Simulation summary

PBEsol+DMFT predicts that PtRh₃Sr₂ [R3̄m] (P = 2.5 GPa) has a largest lasting magnetic moment of any d shell in the paramagnetic regime of 0.127 μB, a maximum instantaneous local moment of a d shell of 1.158 μB and a quasiparticle mass renormalization of 1.240. vdW-DF3-opt1 predicts that Pb₄SiC₃ [P6̄m2] has a DOS within ~0.2 eV of EF of 0.460 states/eV per atom. PET-OMAD-S (machine-learned potential) gives Zn₂PdCuTi₈ [I4/mmm] an atomic volume of 16 Å3/atom. PBEsol gives TaHg3 [P-6m2] a density of 16.36 g/cc, an average nearest-neighbor distance of 2.968 Å, a lattice constant a of 3.084 Å, a cell length c of 9.647 Å and an average distance from the Hg site to its 12 nearest neighbors of 3.051 Å. r2SCAN predicts that CsKCu2C4 [P4/mmm] has a density of 2.784 g/cc, an average nearest-neighbor distance of 1.908 Å, a lattice constant a of 4.590 Å, a cell length c of 19.65 Å and an average distance from the Cs site to its 8 nearest neighbors of 3.305 Å. r2SCAN predicts that CsKIn2F6 [R3] (+2.4% biaxial strain in the (10-10) plane) has an atomic volume of 20 Å3/atom. PBEsol gives Li2CdSiS2Se2 [Cc] (+0.75% biaxial strain in the (001) plane) an electron effective mass m* of 0.22 m0. HISS gives PtPdFe₄B₄ [P4/m] (spin polarization neglected) a DOS within ~0.4 eV of EF of 0.290 states/eV per atom. HSE06 predicts that Mn₂HfCa₃O₉ [P3̄m1] has a density of 5.415 g/cc, an average nearest-neighbor distance of 2.008 Å, a lattice constant a of 5.393 Å, a cell length c of 6.727 Å and an average distance from the Ca site to its 12 nearest neighbors of 2.718 Å. MACE-MPA-0 (machine-learned potential) predicts that GaPd₂Ba [R3̄m] has an atomic volume of 24 Å3/atom. PBEsol gives Al₅CuCo₄ [R3̄m] ((0001)-plane biaxial strain: +1%) a calculated energy gap of 0.0 eV. HSE06 gives Al₅Cu₂Ag₂Co [Cm] a calculated energy gap of 0.0 eV. r2SCAN+rVV10 gives rhombohedral graphite (C) [R-3m] (+1% uniaxial strain along [11-20]) a R(589 nm) of 27.39 %, a refractive index n (λ = 589 nm) of 2.526, an extinction coefficient at 589 nm of 1.218, a refractive index n (λ = 193 nm) of 0.847 and an extinction coefficient at 193 nm of 0.602. Experiment gives unstrained C (diamond, Fd-3m) a refractive index of 2.418 (at 589 nm, 298 K). PBEsol gives Ni₃Te₄ [C2/m] (keeping the Sn₃Te₄ lattice) an average nearest-neighbor distance of 2.474 Å and an average distance from the Ni site to its 6 nearest neighbors of 2.950 Å. PBEsol predicts that MgPbSSe [R3m] (-2.4% uniaxial strain along [0001]) (remark: without LO-TO splitting) has a highest phonon wavenumber at q = 0 (without LO–TO splitting) of 231 cm^-1. PBEsol gives NiTiGe [P6̄2m] (P = 20 GPa) an atomic volume of 12 Å3/atom.